DFT results

Within r2SCAN, SrYAuS$_3$ in #11 is found to have an Y 4d orbital occupancy per atom of 1.8, an Au 5d orbital occupancy per atom of 9.6, a normalized first moment of the occupied Au 5d projected density of states about the VBM of -4.17 eV, a S 3p orbital occupancy per atom of 4.9 and a normalized first moment of the occupied S 3p projected density of states about the VBM of -3.01 eV.

Within r2SCAN+rVV10, Rb$_2$Ca(SeO$_3$)$_2$ in #166 is found to have an in-plane electron effective mass m*$_{ab}$ of 1.8 m_0 and a conduction-band effective mass along c of 1.1 m_0.

Within r2SCAN, Y$_8$Si$_5$As in #82 is found to have an interband part of Im ε(ω) at a photon energy of 0.5 eV of 17, an interband part of Im ε(ω) at a photon energy of 0.75 eV of 18, an interband part of Im ε(ω) at a photon energy of 1 eV of 20, an interband part of Im ε(ω) at a photon energy of 1.25 eV of 28, an interband part of Im ε(ω) at a photon energy of 1.5 eV of 21 and an interband part of Im ε(ω) at a photon energy of 2 eV of 15.

Within r2SCAN, La$_8$AgAl$_2$ in #71 is found to have an average QTAIM charge of La of 0.59 e, an average QTAIM charge of Ag of -1.55 e and an average QTAIM charge of Al of -1.59 e.

NiCo3O8 in Cmc21 was studied in r2SCAN+U, where its maximum local spin magnetic moment μ$_{spin}$ within a sphere equals 0.98 μ_B and its energy change from the most favourable altermagnetic order to the most favourable competing order equals -2.9 meV per magnetic atom.

Nd$_2$W$_2$O$_9$ in #14 was studied in r2SCAN, where its mean Bader atomic volume of neodymium equals 16.0 Å3, its mean Bader atomic volume of tungsten equals 8.9 Å3 and its mean Bader atomic volume of oxygen equals 13.1 Å3.

Within r2SCAN, LaRuGa$_6$ in #123 is found to have a mean Bader atomic volume of lanthanum of 23.0 Å3, a mean Bader atomic volume of ruthenium of 20.3 Å3 and a mean Bader atomic volume of gallium of 17.9 Å3.

Within r2SCAN, Mn$_4$C in #221 is found to have a μ_0M_s of 1.00 T and a spin polarization at the Fermi level of 22 %.

Within r2SCAN, Y4AgIn3 in P4/mmm is found to have an Y 4d orbital occupancy per atom of 2.1, a centre of gravity of the occupied Y 4d states with respect to the Fermi energy of -1.94 eV, an Ag 4d orbital occupancy per atom of 9.7, a centre of gravity of the occupied Ag 4d states with respect to the Fermi energy of -5.26 eV, an In 5s orbital occupancy per atom of 1.2 and a centre of gravity of the occupied In 5s states with respect to the Fermi energy of -5.80 eV.

Sr$_3$Pd$_2$Au in #65 was studied in r2SCAN, where its Pd 4d orbital occupancy per atom equals 9.7, its centre of gravity of the occupied Pd 4d states with respect to the Fermi energy equals -2.57 eV, its Au 5d orbital occupancy per atom equals 9.9 and its centre of gravity of the occupied Au 5d states with respect to the Fermi energy equals -4.73 eV.

Within r2SCAN, TaNb$_{12}$Bi$_3$ in #47 is found to have a Ta 5d orbital occupancy per atom of 3.8, a centre of gravity of the occupied Ta 5d states with respect to the Fermi energy of -1.90 eV, a Nb 4d orbital occupancy per atom of 4.3, a centre of gravity of the occupied Nb 4d states with respect to the Fermi energy of -1.89 eV, a Bi 6s orbital occupancy per atom of 1.5 and a centre of gravity of the occupied Bi 6s states with respect to the Fermi energy of -12.19 eV.

Within r2SCAN, La$_3$Rh$_2$B$_2$N$_3$ in #139 is found to have a shear elastic modulus of 71.6 GPa, an E-modulus of 187 GPa, a Poisson ratio of 0.31, a crystallographic density D$_x$ of 7.61 g cm⁻³, a modulus of hydrostatic compression of 162 GPa and a universal elastic anisotropy index of 0.37.

MgAlVO4 in Imma was studied in r2SCAN, where its magnetic transition temperature (MFA) equals 435 K and its paramagnetic Curie–Weiss temperature equals -382 K.

Within r2SCAN, Li2BiIO6 in R-3 is found to have an O 2p orbital occupancy per atom of 5.1 and a normalized first moment of the occupied O 2p projected density of states about the VBM of -2.66 eV.

Pd$_6$InO$_8$ in #225 was studied in r2SCAN, where its R at λ = 450 nm equals 30 %, its R at λ = 550 nm equals 34 %, its R at λ = 633 nm equals 31 % and its R at λ = 650 nm equals 30 %.

Within r2SCAN, α-ZnLi$_{2}$GeS$_{4}$ is found to have an absolute value of eQV_zz/h at the germanium nucleus of 3.01 MHz and a highest ν$_{NQR}$(Ge) of 0.465 MHz.